Calculated properties

compound; symmetry; system; method; remark; result
PtPdGeSi; Pmc21; (010) surface, 18.5 Å film; GGA-PBE; -; "average nearest-neighbor distance ⟨dNN⟩ 2.446 Å; slab thickness between the outermost nuclei 17.18 Å; shortest interatomic contact 2.350 Å"
3R-MoSSe; R3m; sheet, 2 layers; r2SCAN+rVV10; doubtful; valence band maximum below the vacuum level 6.0 eV
In3AlGa2Se6; No. 8; -; PBEsol+D3(BJ); doubtful: it relaxed to a cell whose proportions differ from the given one's by over 8%; heat of formation -0.5 eV atom⁻¹
AgCuIn4; I422; (100) surface, 13.5 Å film; GGA-PBEsol; -; γ_surf 0.7 J/m2
MgZn3Si4N8; No. 1; -; optB88-vdW; -; orientationally averaged effective hole mass (harmonic average) 1.134 m₀
Hf3TiMo2N6; No. 189; -; PET-MAD-S 1.6 (machine-learned potential); -; V/N 11 Å3/atom
ordered Si0.5Sn0.375Ge0.125; No. 215; -; PET-OMAD-S (machine-learned potential); -; V/N 25 Å3/atom
Pt3SeS5; R3; sheet, 2 layers; HSE; doubtful; electron affinity (EA) 4.8 eV